Simulation summary

Crystal & Case & Method & Remark & Result \\
\hline
pristine (100) surface of TiN & reaction GaCl3 → GaCl2* + Cl* at a full inhibitor layer of butanethiol (bound by BuSH → C4H9S* + ½ H2; 5.6 per nm²), 1.78 nm² cell & r²SCAN+rVV10 & not checked against measurements; other bonds change too; the inhibitors move aside, over an unknown barrier; the reference layer relaxed to a lower form & ΔE_rxn (separated reactants → adsorbed products) 0.51 eV \\
amorphous HfO2 with 6.7 OH per nm² & reaction O-H* + GaCl3 → O-GaCl2* + HCl, 1.19 nm² cell & ωB97M-V//r²SCAN+rVV10 & not checked against measurements; one patch of a glass that a learned potential made & reaction energy to the fully separated products, referenced to the separated reactants -0.90 eV \\